Computed values

Compound	System	Method	Remark	log10 of the relative uptake rate on Ru(0001) versus SiO2 at 150 °C	log10 of the relative uptake rate on Ru(0001) versus SiO2 at 250 °C
bare Ru(0001) versus amorphous SiO2 with 4.1 OH per nm²	initial uptake of (ethylcyclopentadienyl)(pyrrolyl)ruthenium after the inhibitor acetic acid (100 Pa; a full layer wherever it stays), precursor at 10 Pa	transition-state theory on r2SCAN+rVV10 (no better than guessing on published processes)	this method missed its lab check on sticking probabilities; first steps on ideal surfaces, not a film's selectivity; one patch of a glass that a learned potential made; the slab has a lower form; this approach missed its lab check on selectivity; uptake on Ru(0001) is rough; uptake on SiO2 is rough	-47.4	-38.2